[LDA] an α-In2Se3-type monolayer of Al2SeTe2 (Te-Al-Se-Al-Te from the bottom), in a form that is polar, but stacked as AbBaC, on the polar form's lattice (remark: not checked against measurements; the gap closes away from the polar form, so it's sensitive to the k-mesh): energy relative to the polar phase = 18.88 meV per 5-atom cell
[LDA] α-In2Se3-like monolayer In2Te3, in a form with sixfold metals and the middle anion centred (AbCaB), on its own relaxed lattice (remark: not checked against measurements; the gap closes away from the polar form, so it's sensitive to the k-mesh): energy relative to the polar phase = 27.08 meV per 5-atom cell
[LDA] α-In2Se3-like monolayer Ga2S3, at +1% biaxial strain, in a form with both metals fourfold, on the polar form's lattice (remark: not checked against measurements): energy relative to the polar phase = 120.74 meV per 5-atom cell
[r2SCAN+rVV10] an α-In2Se3-type monolayer of GaInSeTe2 (Te-Ga-Se-In-Te from the bottom), the polar form is the one with its fourfold metal below, in a form that is polar, but stacked as AbBaC, on the polar form's lattice (remark: not checked against measurements; the gap closes away from the polar form, so it's sensitive to the k-mesh): energy relative to the polar phase = 18.58 meV per 5-atom cell